Calculated properties

G₀W₀@HSE06 predicts that Rb3SbO2Cl4 [P4/mbm] (start: HSE06) has a least direct gap by G0W0 from HSE06 of 3.93 eV and an excess of the least direct gap over the band gap by G0W0 from HSE06 of 0.07 eV.

G₀W₀@HSE06 predicts that RbTlCl4 [I4_1/a] (start: HSE06) has a least direct gap by G0W0 from HSE06 of 5.61 eV and an excess of the least direct gap over the band gap by G0W0 from HSE06 of 0.00 eV.

G₀W₀@HSE06 predicts that PtSnTe [P2_13] (start: HSE06) has a least direct gap by G0W0 from HSE06 of 0.68 eV and an excess of the least direct gap over the band gap by G0W0 from HSE06 of 0.26 eV.

G₀W₀@HSE06 predicts that LaCrO4F [Pnma] (start: HSE06) has a least direct gap by G0W0 from HSE06 of 5.36 eV and an excess of the least direct gap over the band gap by G0W0 from HSE06 of 0.03 eV.

G₀W₀@HSE06 gives Ge4P3H7 [R3] (start: HSE06) a least direct gap by G0W0 from HSE06 of 5.03 eV and an excess of the least direct gap over the band gap by G0W0 from HSE06 of 0.18 eV.

G₀W₀@HSE06 predicts that LiHfIrSn [F-43m] (start: HSE06) has a least direct gap by G0W0 from HSE06 of 2.72 eV and an excess of the least direct gap over the band gap by G0W0 from HSE06 of 0.45 eV.

G₀W₀@HSE06 gives RbHSe [P4/nmm] (start: HSE06) a least direct gap by G0W0 from HSE06 of 5.24 eV and an excess of the least direct gap over the band gap by G0W0 from HSE06 of 0.33 eV.

G₀W₀@HSE06 gives K2TlH3S3 [R3] (start: HSE06) a least direct gap by G0W0 from HSE06 of 4.96 eV and an excess of the least direct gap over the band gap by G0W0 from HSE06 of 0.42 eV.